Computed values

With scalar-relativistic ωB97M-V, we obtain for a free pair of neutral beryllium and magnesium atoms (for the lowest-energy unrestricted determinant found) (remark: unlike r2SCAN's) a 2M_S at R = 2 Å of 0.00.